Relaxed structures from a DFT study of SiH3N(CH3)2 adsorbed on Si-terminated NbSi2(10-12) precovered with 3.9 CH3O per nm²

They can include metastable forms and reference structures, such as a clean host or a free molecule. Learned potentials proposed many of the starting structures, and made any amorphous part.

A slab (C6H18Nb27O6Si60), relaxed in rev-vdW-DF2 with the first 45 atoms held:
117
Lattice="14.3393 0 0 -4.658 10.7008 0 0 0 27.5" pbc="T T F"
Si 10.837 1.617 6
Si 6.56 2.243 6.037
Si -0.275 5.184 6
Si 9.787 5.81 6.037
Si 2.952 8.751 6
Si -1.325 9.377 6.037
Si 13.782 0.504 6.487
Si 2.67 4.071 6.487
Si 5.897 7.638 6.487
Nb 8.364 0.541 6.881
Si 4.105 1.081 6.863
Nb 11.592 4.108 6.881
Si 7.332 4.648 6.863
Nb 0.479 7.674 6.881
Si 10.559 8.215 6.863
Nb 0.284 2.986 7.313
Nb 3.511 6.553 7.313
Nb 6.738 10.12 7.313
Nb 1.702 0.082 7.744
Nb 4.929 3.648 7.744
Nb 8.156 7.215 7.744
Si 9.119 3.031 7.763
Si -1.993 6.598 7.763
Si 1.234 10.165 7.763
Si 12.238 1.901 8.138
Si 1.126 5.468 8.138
Si 4.353 9.035 8.138
Si 6.803 2.023 8.588
Si 2.526 2.649 8.626
Si 10.03 5.59 8.588
Si 5.753 6.216 8.626
Si -1.082 9.157 8.588
Si 8.981 9.783 8.626
Si 9.748 0.911 9.076
Si -1.364 4.478 9.076
Si 1.863 8.045 9.076
Nb 4.331 0.947 9.47
Si 0.071 1.487 9.451
Nb 7.558 4.514 9.47
Si 3.298 5.054 9.451
Nb 10.785 8.081 9.47
Si 6.525 8.621 9.451
Nb 10.589 3.393 9.901
Nb -0.523 6.96 9.901
Nb 2.704 10.526 9.901
Nb 12.008 0.501 10.305
Si 5.083 3.427 10.311
Nb 0.893 4.061 10.302
Si 8.304 6.991 10.323
Nb 4.12 7.636 10.309
Si -2.792 10.574 10.314
Si 8.215 2.302 10.705
Si 11.44 5.862 10.7
Si 0.34 9.422 10.714
Si 2.728 2.447 11.248
Si 12.836 3.054 11.155
Si 5.951 6.014 11.247
Si 1.725 6.62 11.152
Si 4.952 10.197 11.165
Si 9.154 9.559 11.251
Si 5.711 1.345 11.721
Si 8.932 4.907 11.725
Si -2.189 8.45 11.74
Nb 0.289 1.387 12.024
Nb 3.536 4.935 12.034
Nb 6.746 8.513 12.021
Si 10.407 1.861 12.188
Si -0.661 5.426 12.154
Si 2.545 9.011 12.188
Nb 3.349 0.226 12.399
Nb 6.552 3.799 12.403
Nb 9.784 7.347 12.427
Nb 7.975 0.824 12.837
Nb 11.199 4.37 12.836
Si 12.248 0.32 12.912
Si 1.144 3.852 12.929
Si 4.388 7.462 12.919
Nb 0.071 7.974 12.886
Si -3.652 9.902 13.147
Si 4.156 2.648 13.226
Si 7.364 6.222 13.229
Si 8.819 3.177 13.549
Si -2.241 6.662 13.502
Si 0.947 10.341 13.548
Si 1.886 6.293 13.555
Si -1.219 2.839 13.772
Si 5.191 9.907 13.765
O 10.081 8.737 14.282
O 6.641 0.444 14.675
O 9.869 3.968 14.676
O -1.316 7.554 14.668
H 8.427 9.516 15.304
O -0.945 2.62 15.416
O 5.386 9.648 15.415
H 0.529 1.134 15.532
H 6.47 7.852 15.54
C 9.348 8.941 15.498
H 10.582 2.386 15.86
H 1.085 2.793 15.872
H -0.502 6.065 15.902
H 9.085 7.951 15.897
C 0.24 2.091 15.999
C 10.222 3.422 15.961
C -0.97 7.06 15.973
H 2.649 9.649 15.983
C 2.29 10.69 16.003
C 5.7 8.431 16.08
H 4.801 7.795 16.169
H 9.982 9.481 16.218
H 7.743 0.633 16.4
H 11.03 4.041 16.373
H -0.26 7.769 16.42
H 6.044 0.069 16.626
H 9.338 3.456 16.617
H -1.882 7 16.588
H 0.055 1.936 17.072
H 6.068 8.675 17.089
